Simulation summary

Compound, Space group, System, measured, Method, Remark, Result
InScZnO4, "R3m, No. 160", at 12 GPa, -, LDA, -, harmonic mean of the directional hole effective masses 1.815 m₀
Sn2ZrTiO6, P4/mmm, -, -, r²SCAN, -, harmonic mean of the directional hole effective masses 0.374 m₀
ordered In0.5Ga0.5N, "Cm, No. 8", -1.6% uniaxial strain along [100], -, GLLB-SC, -, harmonic mean of the directional hole effective masses 0.248 m₀
cubic Na3SbS4, -, at 2 GPa, -, GLLB-SC, -, harmonic mean of the directional hole effective masses 1.000 m₀
h-BN, "P63/mmc, No. 194", +0.5% biaxial strain in the (0001) plane, -, TPSS, doubtful, harmonic mean of the directional hole effective masses 0.946 m₀
ordered In0.75Al0.25P0.5As0.5, "Cm, No. 8", +3% biaxial strain in the (100) plane, -, PBEsol, -, harmonic mean of the directional hole effective masses 0.342 m₀; strain energy 17.75 meV atom⁻¹; mean in-plane stress (negative in compression) 3.754 GPa
27R-SiC, R3m, "+3% biaxial strain in the (0001) plane, other dimensions held", "unstrained SiC (α, P63mc): hole mass = 1 m_e (weighted average)", PBEsol, -, harmonic mean of the directional hole effective masses 0.516 m₀; strain energy 32.88 meV atom⁻¹; mean in-plane stress (negative in compression) 15.96 GPa
InAl5Sb6, "Pmm2, No. 25", -, -, PBEsol, -, harmonic mean of the directional hole effective masses 0.166 m₀; Hill-averaged shear modulus GH 27.55 GPa; Hill Young's modulus EH 70.22 GPa; Poisson's ratio (Hill) 0.275; estimated Vickers hardness (empirical correlation) 4.160 GPa
K2TeOF4, "Cmcm, No. 63", at 3 GPa, -, r²SCAN, doubtful, harmonic mean of the directional hole effective masses 6.021 m₀
ordered Mg0.5Zn0.5Cl2, "C2/m, No. 12", +2.4% biaxial strain in the (100) plane, -, LDA, doubtful, harmonic mean of the directional hole effective masses 1.127 m₀
ordered ZrSn0.5Ge0.5O4, "Cmm2, No. 35", -, -, LDA, -, harmonic mean of the directional hole effective masses 1.907 m₀
InNbS4, I-4, -, -, r2SCAN+D3(BJ), -, harmonic mean of the directional hole effective masses 0.989 m₀
CdHg2Te3, C2, +1.5% uniaxial strain along [100], -, PBE+D3(BJ), doubtful, harmonic mean of the directional hole effective masses 0.562 m₀
LaSb2FeO6, "R3, No. 146", -, -, PBE, -, harmonic mean of the directional hole effective masses 2.963 m₀; maximum site-projected spin moment 3.896 μB
GeBi2Sb2I2, "R-3m, No. 166", -0.8% biaxial strain in the (0001) plane, -, rev-vdW-DF2, -, harmonic mean of the directional hole effective masses 0.061 m₀; strain energy 0.980 meV atom⁻¹; mean in-plane stress (negative in compression) -0.559 GPa
Li2CdSnS4, Pmn21, -, -, mBJ, -, harmonic mean of the directional hole effective masses 0.920 m₀
ordered In0.5Ga0.5S, "P63mc, No. 186", -, -, PBE+D3(BJ), -, harmonic mean of the directional hole effective masses 0.312 m₀
Ge2SnN4, "Pm, No. 6", -, -, PBE, doubtful, harmonic mean of the directional hole effective masses 1.902 m₀
Hf2N2Se, "P-3m1, No. 164", -, -, r²SCAN, -, harmonic mean of the directional hole effective masses 0.408 m₀; Hill-averaged shear modulus GH 89.88 GPa; Hill Young's modulus EH 229.6 GPa; elastic constant C11 299.1 GPa; elastic constant C12 143.3 GPa
Ag4FCl3, P4/mmm, -, -, rSCAN, -, harmonic mean of the directional hole effective masses 0.684 m₀
GaAlO3, "Cm, No. 8", -, -, rev-vdW-DF2, -, harmonic mean of the directional hole effective masses 3.419 m₀
TiSi2O6, "C222, No. 21", on the lattice of SnSi2O6, -, r²SCAN, -, harmonic mean of the directional hole effective masses 2.250 m₀
HfSnN2F2, "P-4m2, No. 115", -, -, PBEsol, -, harmonic mean of the directional hole effective masses 1.575 m₀
Rh2O3, "R-3c, No. 167", +3% biaxial strain in the (0001) plane, -, r2SCAN+D3(BJ), -, harmonic mean of the directional hole effective masses 2.189 m₀; strain energy 19.52 meV atom⁻¹; mean in-plane stress (negative in compression) 9.958 GPa
In2BP2As, "Imm2, No. 44", -, -, WC, doubtful: the gap is so narrow that the bands may be inverted, harmonic mean of the directional hole effective masses 0.108 m₀
Sr2LaTaO6, "Pmm2, No. 25", -, -, WC, doubtful, harmonic mean of the directional hole effective masses 3.089 m₀
TiO2, "P3221, No. 154", +1.6% biaxial strain in the (0001) plane, "unstrained TiO2 (anatase, I41/amd): hole mass = 0.8 m_e (298 K)", r²SCAN, doubtful, harmonic mean of the directional hole effective masses 1.607 m₀
BaCaCu4O4, I-4m2, -, -, PBEsol, -, harmonic mean of the directional hole effective masses 3.485 m₀
BaAuTeF, "P4/nmm, No. 129", -, -, PW91, -, harmonic mean of the directional hole effective masses 0.389 m₀
tetragonal CaTiO3, I4/mcm, -1% uniaxial strain along [110], -, PBEsol, doubtful, harmonic mean of the directional hole effective masses 1.938 m₀
HfSiO4, "Cmmm, No. 65", -, -, SCAN, -, harmonic mean of the directional hole effective masses 1.686 m₀
GeSb2S4, "R3m, No. 160", +0.5% uniaxial strain along [0001], -, LDA, doubtful: the gap is so narrow that the bands may be inverted, harmonic mean of the directional hole effective masses 0.169 m₀